Calculated properties

At the PBE level, Mo1 Ta2 Zn1 (Fm-3m) shows an average volume per atom of 16.7 Å³ per atom.

According to PBE, Cr1 Hf1 N3 Zr1 (I4mm) has an average DOS within approximately ±0.2 eV of the Fermi level of 0.342 states/eV per atom, a spin polarization around the Fermi energy of 5.59 % and a maximum atom-resolved spin moment of 2.311 Bohr magnetons.

According to r2SCAN, GaAl2Sb3 (Imm2) (+2% uniaxial strain along [010]) has a reciprocal of the direction-averaged inverse hole effective mass of 0.140 m_e.

At the rigid-ion Morse (force field) level, Mg2SnSiO6 (R3) shows a softest optical mode frequency at q = 0 (negative if unstable) of 185.9 1/cm.

According to PBE, As2 Ga3 N1 (P3m1) has an average DOS within approximately ±0.2 eV of the Fermi level of 0.104 states/eV per atom.

According to PBE, Sn2 V1 (P6422) (+3.6% uniaxial strain along [0001]) has an average DOS within approximately ±0.2 eV of the Fermi level of 0.609 states/eV per atom, a spin polarization around the Fermi energy of 17.05 % and a maximum atom-resolved spin moment of 0.818 Bohr magnetons.

According to LDA, Re2MoO9 (P4/mmm) has a computed energy band gap of 0.00 eV.

At the revPBE level, As4 Cr3 Fe1 (P2/m) (remark: doubtful: it includes the strain energy of another functional's geometry) shows a formation energy per atom of -0.12 eV per atom.